Computed values

adsorbate-free Al (111) facet, surface Al atom (bonded to 9 Al, and to Mo of the adsorbate; level with the adsorbate-free surface's top heavy atom) beside the adsorbed product of the step MoOCl4 → MoOCl3* + Cl*, coverage 0.91 per nm² by r²SCAN+rVV10 (remark: the product may have lower forms) => shortest Al–Al bond 2.79 Å, maximum bond distance r<sub>max</sub>(Al–Al) 2.99 Å, r(Al_surf–Mo_ads) 2.60 Å